DFT results

Formula	Space group	Case	Theory	Wire grid's extinction ratio at 193 nm [dB]	Wire grid's transmittance at 193 nm [%]
Au3Sn	I4/mmm	-	Meep, on r2SCAN	15.2	26
3C-SiC	F-43m	gap: G0W0, wavelength: 193, period: 100, width: 30, height: 300	Meep, on r2SCAN with the gap of G0W0@r2SCAN	4.0	0.00
NiSn3Y3	C2/m, monoclinic	-	Meep, on r2SCAN	17.2	31
gallium antimonate	Cmmm, orthorhombic	-	Meep, on r2SCAN with the gap of HSE06	8.9	59